First-principles data

crystal; space group; functional; magnetic moment per atom [Bohr magnetons per atom]
Cs2TcICl5; #107; r2SCAN+rVV10; 0.00